monoclinic Rb5OsO6 (space group C2/m, No. 12); DFT-r2SCAN; 4p orbital population per Rb atom (occupied states) 5.9; occupied Rb 4p band centre relative to the VBM -11.72 eV; 5d orbital population per Os atom (occupied states) 4.9; occupied Os 5d band centre relative to the VBM -6.10 eV; 2p orbital population per O atom (occupied states) 5.0; occupied O 2p band centre relative to the VBM -3.26 eV
LaY3Sc4O12 (space group Pm); DFT-r2SCAN; 5d orbital population per La atom (occupied states) 1.2; occupied La 5d band centre relative to the VBM -2.19 eV; 4f orbital population per La atom (occupied states) 0.2; occupied La 4f band centre relative to the VBM -1.25 eV; 4d orbital population per Y atom (occupied states) 1.2; occupied Y 4d band centre relative to the VBM -2.18 eV
orthorhombic Sc4GaSiO (space group Cmcm, No. 63); DFT-r2SCAN; 3d orbital population per Sc atom (occupied states) 1.7; Sc 3d-band center vs. EF (occupied states) -2.30 eV; 4s orbital population per Ga atom (occupied states) 1.3; Ga 4s-band center vs. EF (occupied states) -6.45 eV; 4p orbital population per Ga atom (occupied states) 2.8; Ga 4p-band center vs. EF (occupied states) -1.75 eV
tetragonal Pd5PtZn4 (space group P4/mmm, No. 123); DFT-r2SCAN; 4d orbital population per Pd atom (occupied states) 9.5; Pd 4d-band center vs. EF (occupied states) -3.12 eV; 5d orbital population per Pt atom (occupied states) 9.1; Pt 5d-band center vs. EF (occupied states) -2.62 eV; 3d orbital population per Zn atom (occupied states) 10; Zn 3d-band center vs. EF (occupied states) -7.41 eV